Computed values

* reaction HCOOH* → HCO* + OH* on Ru(0001) precovered with 1.3 (EtCp) per nm², periodic surface cell of 1.59 square nanometres: RPBE//rev-vdW-DF2 (remark: any barrier to entering the layer is left out) energy of the transition state relative to the gas-phase reactant 0.47 eV
* dissociation of adsorbed BH₂I into adsorbed BHI and H on Mo(111): optB88-vdW//rev-vdW-DF2 (remark: the same calculation in rev-vdW-DF2 missed its lab check; the path may rise further; only an estimate, as no saddle converged; a reactant or product has no intact minimum; further bonds break past the saddle) energy of the transition state relative to the gas-phase reactant -0.65 eV